DFT results

| Compound | Symmetry | Case | Theory | Calculated band gap Eg [eV] |
|---|---|---|---|---|
| Be2Cd2SSe4Zn | Cm | Cm-ordered, unlike-pair fraction 67% | PBEsol | 1.5 |
| AgAuLa2Mg4 | Pm | - | WC | 0.0 |